Crystal, Case, Theory, Remark, Result
gas-phase reaction InCl2I → InClI + Cl, -, PBE0-D3(BJ), -, length of the In-Cl bond to the dissociating ligand before dissociation 2.304 Å; total bond order to the leaving ligand (Wiberg-Mayer analysis) 0.91; relaxed force constant of the bond that breaks 223 N/m; total Bader charge of the departing ligand in the reactant complex -0.55 e; electronic dissociation energy to frozen fragments 358 kJ mol⁻¹
amorphous SiO2 with 4.1 OH per nm², "reaction O-H* + AlMe2(OiPr) → O-AlMe2* + iPrOH (AlMe2(OiPr) = isopropoxodimethylaluminium) at a full inhibitor layer of acetic acid (bound by AcOH + OH* → C2H3O2* + H2O; 3.4 per nm²), 1.45 nm² cell, gas at 10 Pa", transition-state theory on ωB97M-V//r²SCAN+rVV10, not checked against measurements; one patch of a glass that a learned potential made; the slab has a lower form; with estimated vibrations, "log10 of net reaction events per site per second at 150 °C, disregarding competing reactions 2.4; log10 of net reaction events per site per second at 250 °C, disregarding competing reactions 1.6; log10 of net reaction events per site per second at 350 °C, disregarding competing reactions 0.8"
N_O defect in a-In-Ga-Zn-O with a cation ratio of In:Ga:Zn = 1:2:1, "at an O site originally bonded to Zn at 1.99 Å, In at 2.16 Å, Ga at 2.18 Å, In at 2.23 Å", HSE06 (relaxed in HSE06), "a learned potential made the glass; not checked against measurements, and a related check on crystals missed; one site in one model", reaction energy ΔE for V_O (charge 0) + ½N2 → filled site (charge -1) with EF at the conduction band minimum (negative if favourable) 0.34 eV; reaction energy ΔE for V_O (charge +2) + ½N2 → filled site (charge -1) with EF at the conduction band minimum (negative if favourable) -0.51 eV
bare W(110), "F atom (bonded to 2 W of the surface) of the adsorbed product of the step MoF6 → MoF5* + F*, coverage 0.88 per nm²", PBEsol ΔSCF on r²SCAN+rVV10 geometries, "its lab check passed, but had no case like this; the product may have lower forms", binding energy Eb of the fluorine 1s level with respect to the Fermi energy after calibration to one experimental line 684.47 eV
reaction TiCpCl3(g) + 15/2 [AlH(CH3)2]2(g) → Al3Ti(s) + AlCp(g) + 10 Al(CH3)3(g) + AlCl3(g) + 15/2 H2(g), -, ωB97M(2) with measured sublimation enthalpies and rev-vdW-DF2's formation energy of the solid, the same calculation in ωB97M-V missed its lab check, reaction enthalpy at 298 K 5.18 eV
polar o-phase of ZrO2 (Pca2₁), "(111) film at 0% biaxial strain, uniform polarization reversal with the polar and spacer layers swapping roles", r²SCAN+rVV10, -, average displacement of the anions with respect to the cations 0.577 Å; path-averaged dynamical charge of the anion -1.97 e
amorphous TiO2 with 4.1 OH per 100 Å² of surface, "reaction C4H9S* + H2O → BuSH + OH* at a full inhibitor layer of butanethiol (bound by BuSH + OH* → C4H9S* + H2O; 2.7 per nm²), 1.46 nm² cell", r²SCAN+rVV10, this method missed its lab check on layers' densities and losses; one patch of a glass that a learned potential made, "barrier height measured from the adsorbed state 0.65 eV; apparent activation energy relative to the separated reactants -0.23 eV; reaction energy with the products still adsorbed, referenced to the separated reactants -0.80 eV; reaction energy from the separated reactants to the separated products 0.15 eV; byproduct desorption energy, E_des 0.94 eV"
clean Si(001)-2×1, "band of the antisymmetric C-H stretch of CH3 bonded to Si (2 modes per cell) at the reacting site after the step SiH3CH3(g) → SiH2CH3* + H* (at neighbouring atoms of two dimers in one row (bare Si and bare Ge)), 2.4 nm² cell", r²SCAN+rVV10, the product may have lower forms, lowest harmonic normal-mode frequency within the band 3091 cm^-1; upper end of the band's harmonic frequency range 3103 cm^-1
aqueous Si-N acid hydrolysis of Si(NH2)F2-NH2 (SiN cluster model) with H3O⁺, "3 further explicit waters, etchant at 1 mol/L, a second alternative to the lowest path found, associative path", ωB97M-V/SMD//B3LYP-D4, this method missed its lab check; ωB97M-V's Si-N barriers are far below those from measured etch rates, Gibbs energy of activation at 25 °C taken as the largest increase from the reactants or any preceding minimum 70.8 kJ mol⁻¹
amorphous Ta2O5 with 4.7 OH per 100 Å² of surface, "reaction [C6H5N]H* + Hf(NMe2)4 → [C6H5N]Hf(NMe2)3* + HNMe2 (Hf(NMe2)4 = tetrakis(dimethylamido)hafnium) at a full inhibitor layer of aniline (bound by aniline + OH* → C6H6N* + H2O; 3.9 per nm²), 1.27 nm² cell, gas at 10 Pa", transition-state theory on r²SCAN+rVV10, "not checked against measurements; from a constrained structure, not a true saddle; one patch of a glass that a learned potential made; the slab has a lower form; with estimated vibrations", "log10 of net reaction events per site per second at 150 °C, disregarding competing reactions -16.5; log10 of net reaction events per site per second at 250 °C, disregarding competing reactions -14.6; log10 of net reaction events per site per second at 350 °C, disregarding competing reactions -13.3"
bare Mo(110) slab, "MoOCl4 adsorbed on a full inhibitor layer of pyridine (bound by pyridine → C5H4N* + ½ H2; 4.6 per nm²), 1.54 nm² cell", transition-state theory on rev-vdW-DF2//r²SCAN+rVV10, "not checked against measurements; each molecule is taken to wait as the bound ion; the adsorbed precursor is ionized, so this holds only at about one per cell; with estimated vibrations", Arrhenius activation energy of molecular desorption at 400 °C 2.25 eV; log10 of the rate constant for non-dissociative desorption in s⁻¹ at 250 °C -5.1; log10 of the rate constant for non-dissociative desorption in s⁻¹ at 400 °C -0.3; log10 of the rate constant for non-dissociative desorption in s⁻¹ at 550 °C 2.8
gas-phase reaction Mo(NtBu)2(StBu)2 → Mo(NtBu)2(SH)(StBu) + Me2C=CH2, -, ωB97M-V, not checked against measurements, one-step enthalpic barrier at 298 K 208.6 kJ mol⁻¹; Gibbs free energy of activation at 298 K and 1 bar (one step) 201 kJ mol⁻¹; Gibbs free energy of activation at 500 K and 1 bar (one step) 197 kJ mol⁻¹; Gibbs free energy of activation at 700 K and 1 bar (one step) 193 kJ mol⁻¹; single-step entropy of the transition state relative to the reactants at 298 K and 1 bar 24 J/(mol K)
W_Ti defect at a depth of 2.8 Å in Si/Ti-terminated C54-TiSi2(131), axes a < b < c, BEEF-vdW on rescaled rev-vdW-DF2 geometries, the same calculation in rev-vdW-DF2 missed its lab check on pure metals, "substitution energy E_sub (W on the Ti site, elemental solid reference states) 0.59 eV; segregation energy E_seg with respect to the same type of site at a depth of 4.6 Å (negative if this site is favoured) 0.05 eV"
C11b MoSi2(110)/C11b MoSi2(110) contact with 7 atomic layers of Ta-terminated B1 TaN(111) inserted at the interface, "listed from the bottom up, matched at 3:7:3 surface cells, strained by up to 3.3%, each crystal's close-packed rows turned from the last one's by 19° then 19°", PBEsol + Landauer transport, "the same calculation in r2SCAN missed its lab check on sharp joins of pure metals; an idealized interface; sensitive to the cell, as the crystal has few channels; a lower structure may exist", AR 12.5 fΩ m²; average reflection probability R 60.8 %; area-normalized Landauer conductance 0.04859 ×10¹⁵ S/m²
Ru(chd)(CO)3 adsorbed on Ru(0001) precovered with 3.8 NH per nm², "1.59 nm² cell, chd: 1,3-cyclohexadiene", r²SCAN+rVV10//rev-vdW-DF2, the same calculation in rev-vdW-DF2 missed its lab check on clean surfaces, adsorption energy E_ads (negative = bound) -3.79 eV; change in adsorption energy relative to the clean surface (positive = weaker binding) 0.60 eV
a-InGaZnO4 (cooling rate 3 K/ps), "Zn atom (bonded to 5 O; 3.83 Å from the defect) at an O vacancy holding two H (charge 0; as two H on metals; the missing O was bonded to 3 In and 1 Zn; nearest metals Zn at 1.9 Å, In at 2.2 Å, In at 2.2 Å, In at 2.3 Å and Ga at 3.1 Å)", DFT-r2SCAN, such values missed their lab check; a learned potential made the glass, ⁶⁷Zn C_Q -23.7 MHz; quadrupolar asymmetry parameter ηQ 0.55
rutile TiO2 with 2 Y for Ti and 1 O vacancy in 8 formula units, "lowest arrangement found, (101) film clamped to the lattice of SnO2, space group P1, the ideal rutile cell's axes, single domain at 0 K and fixed strain", r²SCAN+rVV10 with PBEsol's Born charges and ε∞, this method missed its lab check; undoped rutile TiO2 comes out much too soft, "through-thickness large-signal dielectric constant κ for a ±1 MV/cm field swing 39.5; P_ind normal to the film (E = 1 MV/cm, stiffer sense) 3.39 μC/cm²; energy-storage density W at 1 MV/cm normal to the film in the stiffer sense 1.68 J/cm³"
the gas-phase dissociative electron attachment e⁻ + SiCl3(O2CH) → SiCl3 + O2CH⁻, -, B2GP-PLYP-D3(BJ)//ωB97X-D3(BJ), not checked against measurements, thermochemical reaction threshold ΔE(0 K) 1.54 eV
the second transition state in the aqueous oxidation of the Ge-Si bond of GeF3-SiH3 (a cluster model of SiGe) by HO2⁻, "3 further explicit waters, etchant at 1 mol/L, multistep oxidation; at this point: Ge-O forms and O-O breaks", ωB97M-V/SMD//B3LYP-D4, -, IAO atomic charge at the Ge centre 1.09 e; leaving-silicon IAO charge 1.02 e; Wiberg bond index (WBI) for the incipient Ge–O bond 0.41
free-standing (110)-cut slab of CaF₂-type CeO2 (Fm-3m) containing 8 cation planes, with 4 H2O taken up on each face per 42 Å² cell, one-shot HSE06 on r²SCAN+rVV10 orbitals and geometries, not checked against measurements; sensitive to the arrangement of H; one-shot gaps come out too wide in this compound; the k-mesh can miss a band edge, average bulk-based EA of the two surfaces 2.77 eV
amorphous indium gallium oxide with an atomic In:Ga ratio of 1:2, "O atom (bonded to 2 In and 2 Ga; 3.53 Å from the defect) at interstitial H (charge +1; as a hydroxyl; nearest metals Ga at 2.3 Å, In at 2.5 Å, Ga at 2.7 Å, Ga at 2.8 Å and In at 3.1 Å)", DFT-r2SCAN, such values missed their lab check; a learned potential made the glass, ¹⁷O QCC (C_Q) -2.80 MHz; quadrupolar asymmetry parameter ηQ 0.52
a-Si3N4 with 4.3 NH2/nm² and 4.3 NH/nm², "dimethylbis(methylcyclopentadienyl)hafnium adsorbed, 2.33 nm² cell, gas at 10 Pa", transition-state theory on r²SCAN+rVV10, not checked against measurements; one patch of a glass that a learned potential made; the slab has a lower form, "log10(θ) at adsorption-desorption equilibrium for the intact molecule, 250 °C, reactions ignored -6.2"
clean NiSi(010) slab (Miller indices referred to the Pnma cell with b shortest), "surface Si atom (bonded to 4 Ni and Si, and to C of the adsorbate; 0.2 Å above the adsorbate-free surface's top heavy atom) beside reacted AlMe2Cl (split into CH3AlCl (on Ni and Si) and CH3 (on Si)), coverage 0.89 per nm²", PBEsol ΔSCF on r²SCAN+rVV10 geometries, "its lab check passed, but had no case like this; the thin slab distorts; the surface is metastable, as it has a lower form; other products may be lower", binding energy Eb of the silicon 2p3/2 level with respect to the Fermi energy after calibration to one experimental line 99.44 eV; Si 2p3/2 CLS relative to the substrate component -0.33 eV
reaction Ir(cod)Cp(g) + 13/2 N2H4(g) → Ir(s) + 13 HCN(g) + 15 H2(g), "cod: 1,5-cyclooctadiene", RPBE//rev-vdW-DF2, "this method missed its lab check, putting depositions too far uphill", "ΔE_elec of reaction 12.34 eV; free energy change of the reaction at 200 °C, 1 bar of each gas -5.81 eV; free energy change of the reaction at 300 °C, 1 bar of each gas -8.73 eV; free energy change of the reaction at 400 °C, 1 bar of each gas -11.70 eV"
monoclinic (P21/c) HfO2 with Y on 12.5% of the cation sites and Ta on 12.5% of the cation sites, "stress-free, one quasi-random Hf24Y4Ta4O64 cell", DFT-HSE06, not checked against measurements, average high-frequency dielectric constant ε∞ 4.30
gaseous GaI2, -, ωB97M-V//PBE0-D3(BJ), -, multiplicity of the most stable spin state 2
ZrO2 (polar orthorhombic Pca2₁) doped with B on 6.25% of the cation sublattice and charge-balanced by vacancies on 1.56% of O sites, "stress-free, one quasi-random Zr30B2O63 cell, uniform polarization reversal with oxygen crossing the cation planes, through Pbcm", r²SCAN+rVV10, not checked against measurements, energy barrier for polarization reversal 106.0 meV per formula unit; end-point energy difference of the switching path (final minus initial) at fixed dopant arrangement 13.2 meV per formula unit; half the switched polarization along c 62.5 μC/cm²
wurtzite GaN co-doped with Mg (16.7% of cation sites) and Hf (16.7% of cation sites), "(0001) film at -2% biaxial strain, one quasi-random Ga32Mg8Hf8N48 cell", r²SCAN+rVV10, -, average Born effective charge of N perpendicular to the c axis -2.68 e; mean Z*33 of N (3 ∥ c) -2.83 e
gaseous ZnMe(NCMe), name: (acetonitrile)(methyl)zinc, ωB97M-V//ωB97X-D3(BJ), not checked against measurements, adiabatic EA (anion relaxes to weakly associated fragments) 1.08 eV
rutile TiO2 with 4 interstitial H and 1 Ti vacancy in 8 formula units, "lowest arrangement found, stress-free, space group P1, the ideal rutile cell's axes a ≤ b", DFT (LDA), not checked against measurements; undoped rutile TiO2 comes out much too soft; includes local shifts around the defects, average Ti polar off-centering along a 0.015 Å; site-averaged Ti polar displacement δb 0.051 Å; avg. Ti polar shift ∥ c 0.055 Å; point-charge polarization with formal ionic charges 10.6 μC/cm²
initially clean Al(110) after adsorption of 2.2 O atoms per nm², 0.90 nm² cell, rev-vdW-DF2//r²SCAN+rVV10, r2SCAN+rVV10 missed its lab check on level shifts, work function Φ 4.18 eV; ΔΦ relative to the unmodified surface -0.08 eV
HF adsorbate on the Co/Si-terminated CoSi(100) facet, -, rev-vdW-DF2, this method missed its lab check on binding energies, harmonic free energy of adsorption at 10 Pa and 200 °C 0.69 eV; harmonic free energy of adsorption at 10 Pa and 300 °C 0.88 eV; harmonic free energy of adsorption at 10 Pa and 400 °C 1.07 eV